Computed values

| formula | case | theory | remark | result |
|---|---|---|---|---|
| uncovered W(100) substrate | one impact of a neutral 8 eV He atom, normal incidence, impact parameters 1.27 Å to top-layer W and 1.01 Å to W at depth 1.5 Å, slab at 0 K, depth measured from the topmost host atom, positive inward | r²SCAN molecular dynamics | one trajectory, not a mean | E_kin,slab(t = 0.7 fs) 0.00 eV; E_kin,slab(t = 4 fs) 0.00 eV; E_kin,slab(t = 7.4 fs) 0.00 eV; E_kin,slab(t = 10.8 fs) 0.00 eV; E_kin,slab(t = 14.7 fs) 0.02 eV; E_kin,slab(t = 15.6 fs) 0.03 eV |
| gaseous CrO | name: chromium monoxide | ωB97X-D3(BJ) | - | Cr–O separation 1.597 angstrom |
| gas-phase protolysis Ir(MeCp)(chd) + HCOOH → Ir(HCOO)(chd) + MeCpH | MeCpH: 1-methylcyclopentadiene, chd: 1,3-cyclohexadiene | ωB97M-V//ωB97X-D3(BJ) | this method missed its lab check on activation energies | enthalpy of the singlet transition state relative to the separated reactants at 298 K 141.6 kJ/mol |
| cobalt (0001) substrate carrying an adsorbed layer of atomic carbon | in-plane cell area 0.85 nm² | optB88-vdW//rev-vdW-DF2 | not checked against measurements; lies above a mixture of thinner and denser layers in rev-vdW-DF2 | E_f per adsorbate at 4.7 nm⁻² (average, referenced to CH4(g) and H2(g)) 1.91 eV |
| loss of one H atom from adsorbed CHCCHCHCHO to the Mo(110) surface, leaving CHCCHCHCO* and H* | - | optB88-vdW//rev-vdW-DF2 | the same calculation in rev-vdW-DF2 missed its lab check | barrier height from the adsorbed reactant to the transition state 0.30 eV; saddle-point energy with respect to the gaseous reactant -5.66 eV |
| amorphous HfO2 film surface with an areal OH density of 6.7/nm² | tetrakis(dimethylamido)hafnium adsorbed on a full inhibitor layer of butylphosphonic acid (bound by BuPO3H2 + OH* → PC4H10O3* + H2O; 3.3 per nm²), A = 1.19 nm² per cell | transition-state theory on rev-vdW-DF2//r²SCAN+rVV10 | not checked against measurements; one patch of a glass that a learned potential made; with estimated vibrations | base-10 logarithm of the rate constant for desorption of the intact molecule in s⁻¹ at 150 °C 12.2 |
| C replacing N at the 180° (21-30) DW in wurtzite-phase AlN | IDB*, kink density 1 per 2.5 cells, wall displacement via kink migration, charge -1, wall coverage one defect per 123 Å² | HSE06 on r²SCAN+rVV10 geometries | not checked against measurements; uncorrected for its images' field, which can attract the wall | ΔE‡ of the domain-wall step through the defect, easier direction 1.083 eV; activation energy of the single wall step that crosses the defect, taken in the harder direction 1.084 eV; overall barrier to wall passage through the defect, lower-barrier direction 1.517 eV; overall energy barrier for the domain wall to pass the defect, harder direction 1.529 eV |
| methylated amorphous SiO2 (a model of SiOCH), with 2.8 Si-CH3 and 1.4 OH per nm² | reaction O-H* + SiH2I2 → O-SiH2I* + HI at a full inhibitor layer of (dimethylamino)trimethylsilane (bound by SiMe3(NMe2) + H* → SiC3H9* + C2H7N; 0.7 per nm²), 1.45 nm² cell, gas at 10 Pa | transition-state theory on rev-vdW-DF2//r²SCAN+rVV10 | not checked against measurements; one patch of a glass that a learned potential made; the slab may have a lower form; with estimated vibrations | Arrhenius activation energy referenced to the adsorbed state at 400 °C 1.29 eV; log k (base 10, k in s⁻¹) for the surface reaction from the adsorbed state at 400 °C 2.4; log10 of the rate constant of the reverse reaction in s⁻¹ at 400 °C 4.3; log10 of the reactive sticking probability at 400 °C -12.0 |